Formula  Symmetry  Functional  Calculated smallest direct gap [eV]
BaBiMg2Sb  P3m1, trigonal  HSE06  1.496